MgI2 (magnesium iodide) (space group P3m1), S_I (site 3 of 6), 1 out of 24 by SCAN+rVV10 => cell spin magnetic moment 1 Bohr magnetons, highest spin moment of any atom 0.451 Bohr magnetons
Ba2LaTaO6 (barium lanthanum tantalum oxide) (space group R-3), Sc_Ta, 1 out of 4 by GGA-PBEsol => cell spin magnetic moment 2 Bohr magnetons, highest spin moment of any atom 0.238 Bohr magnetons
GaAl4B3N8 (space group Cm), neutral Al vacancy (site 1 of 4), 32-atom cell by r2SCAN meta-GGA (remark: doubtful: the cell, or its vacuum, may be too small for this result) => cell spin magnetic moment 1 Bohr magnetons, highest spin moment of any atom 0.546 Bohr magnetons
wolframite-type InVO4 (space group P2/c), Re_In, 1 out of 4 by GGA-PBEsol => cell spin magnetic moment 3.969 Bohr magnetons, highest spin moment of any atom 0.931 Bohr magnetons
AgAlGeO4 (space group I-4), Pb_Al, 1 out of 5 by GGA-PBEsol => cell spin magnetic moment 0.926 Bohr magnetons, highest spin moment of any atom 0.124 Bohr magnetons
Cs2CaCd2O4 (cesium calcium cadmium oxide) (space group C2/m), N_O (6-fold site), 1 out of 12 by r2SCAN+D3(BJ) => cell spin magnetic moment 1 Bohr magnetons, highest spin moment of any atom 0.763 Bohr magnetons
Cu3Au-type Pd3Sn, Ru_Sn, 1 out of 8 by MS1 (remark: doubtful: the moment doesn't fit the electron count, so bands are partly filled on this k-mesh) => cell spin magnetic moment 5.172 Bohr magnetons, highest spin moment of any atom 2.474 Bohr magnetons
Zr3GeO8 (space group I-42m), W_Ge, 1 out of 4 by GGA-PBEsol => cell spin magnetic moment 2 Bohr magnetons, highest spin moment of any atom 0.907 Bohr magnetons
Pt2Pd (space group I4/mmm), Co substituting for Pt, 1 in 18 by r2SCAN meta-GGA (remark: doubtful) => cell spin magnetic moment 6.44 Bohr magnetons
AgF2H (space group R-3m), neutral V_H, 32-site supercell by GGA-PBEsol => cell spin magnetic moment 0.999 Bohr magnetons, highest spin moment of any atom 0.116 Bohr magnetons
SrGeBr4 (space group C2), Ga substituting for Ge, 1 in 6 by GGA-PBEsol => cell spin magnetic moment 1 Bohr magnetons, highest spin moment of any atom 0.541 Bohr magnetons
Rb2CoS2 (rubidium cobalt sulfide) (space group Ibam), Sr_Rb, 1 out of 12 by DFT-LDA (remark: not the ground state) => cell spin magnetic moment 17 Bohr magnetons, highest spin moment of any atom 2.250 Bohr magnetons
LaSF (space group P63/mmc), neutral V_F, 24-site supercell by WC (remark: doubtful) => cell spin magnetic moment 0.408 Bohr magnetons, highest spin moment of any atom 0.095 Bohr magnetons
LiBrF4 (space group I-4), S_Br, 12.5% S-doped by GGA-PBEsol => cell spin magnetic moment 1 Bohr magnetons, highest spin moment of any atom 0.337 Bohr magnetons
MnGe2Cl6 (space group C2/m), neutral H_i, 27-site supercell by DFT-LDA => cell spin magnetic moment 14 Bohr magnetons, highest spin moment of any atom 4.528 Bohr magnetons
Sr2Bi2O5 (strontium bismuth oxide) (space group P21/m), Ge_Bi (site 2 of 2), 1 out of 8 by r2SCAN meta-GGA => cell spin magnetic moment 1 Bohr magnetons, highest spin moment of any atom 0.126 Bohr magnetons